{"formula": "Ni4Fe", "sg": "P63/mmc", "xc": "r2SCAN", "maximum local moment m_max [μ_B]": 2.87, "spontaneous magnetization [T]": 1.23, "magnitude of the spin polarization at the Fermi level [%]": 73, "ferromagnetic stabilization energy relative to the lowest competing magnetic order [meV per magnetic atom]": 11, "experiment": "Ni4Fe (Fm-3m): saturation magnetisation = 1.04 T (298 K)"}
{"formula": "MnNi2S3", "sg": "P63/mmc", "xc": "r²SCAN+rVV10", "total magnetic moment per atom [μ_B/atom]": 0.0}
{"formula": "Ca2Li2Te3", "sg": "R-3m", "xc": "PBE", "calculated density [g/cm³]": 3.97, "decomposition energy (negative if stable) [meV per atom]": 0, "energy of cohesion [eV/atom]": 3.43}
{"formula": "Ti2MgO2", "sg": "R-3m", "xc": "r2SCAN", "atomic volume [Å^3/atom]": 11}
{"formula": "NaO3", "sg": "Pmmn", "xc": "r²SCAN+rVV10", "G [GPa]": 8, "E [GPa]": 21}
{"formula": "Co2KSe2", "sg": "I4/mmm", "xc": "r2SCAN", "calculated density [g/cm³]": 5.02, "energy of cohesion [eV/atom]": 3.68, "DOS at the Fermi level [per eV per atom]": 0.42}
{"formula": "Sc3PS3", "sg": "Pm-3m", "xc": "r²SCAN+rVV10", "total magnetic moment per atom [μ_B/atom]": 0.0}
{"formula": "PdSrH3", "sg": "Pm-3m", "xc": "r2SCAN", "calculated density [g/cm³]": 5.85, "decomposition energy (negative if stable) [meV per atom]": -52, "energy of cohesion [eV/atom]": 3.16, "DOS at the Fermi level [per eV per atom]": 0.13}
{"formula": "CrTl3O4", "sg": "P21", "xc": "r²SCAN+U", "remark": "the magnetic order is undecided", "total magnetic moment per atom [μ_B/atom]": 0.1}
{"formula": "TiCrLi2O4", "sg": "Imma", "xc": "r2SCAN", "formation enthalpy [eV/atom]": -2.6}
{"formula": "antiperovskite IrMn3N", "xc": "r2SCAN", "maximum local moment m_max [μ_B]": 3.18, "spontaneous magnetization [T]": 0.00, "magnitude of the spin polarization at the Fermi level [%]": 0.0, "ferromagnetic stabilization energy relative to the lowest competing magnetic order [meV per magnetic atom]": -235.5}
{"formula": "Na5C3N5", "sg": "I4mm", "xc": "r2SCAN", "atomic volume [Å^3/atom]": 13}
{"formula": "RbFeS2O8", "sg": "C2/m", "xc": "r²SCAN+U", "calculated min. direct gap [eV]": 2.31}
{"formula": "CuCeP", "sg": "P63/mmc", "xc": "r2SCAN", "atomic volume [Å^3/atom]": 19}
{"formula": "ZrAlF7", "sg": "Imma", "xc": "PBE", "calculated bandgap [eV]": 5.7}
{"formula": "PtCrSb", "sg": "P213", "case": "treated as non-magnetic", "xc": "r2SCAN", "formation enthalpy [eV/atom]": 0.4}
{"formula": "RuLi3O4", "sg": "I-43m", "xc": "r2SCAN", "calculated density [g/cm³]": 4.36, "decomposition energy (negative if stable) [meV per atom]": 12, "energy of cohesion [eV/atom]": 4.60}
{"formula": "Ba7NaN2", "sg": "P-6m2", "xc": "r²SCAN+rVV10", "formation enthalpy [eV/atom]": -0.4}
{"formula": "CsAuCl4", "sg": "I4/mcm", "xc": "PBE", "atomic volume [Å^3/atom]": 38}
{"formula": "Y5Zr3Ni16As12", "sg": "P-62m", "xc": "r2SCAN", "calculated bandgap [eV]": 0.0}
{"formula": "Ga3V", "sg": "C2/m", "case": "treated as non-magnetic", "xc": "r2SCAN", "calculated density [g/cm³]": 7.29, "energy of cohesion [eV/atom]": 3.42, "DOS at the Fermi level [per eV per atom]": 0.547}
{"formula": "PaErO4", "sg": "P4/mmm", "xc": "r2SCAN", "calculated density [g/cm³]": 10.12}
{"formula": "AuTlF4", "sg": "P4/mbm", "xc": "HSE06, on r²SCAN's cells", "HSE06 bandgap pressure coefficient dE_g/dP [meV per GPa]": -245.9}
{"formula": "CuRb4O4", "sg": "Cm", "xc": "r2SCAN", "formation enthalpy [eV/atom]": -1.1}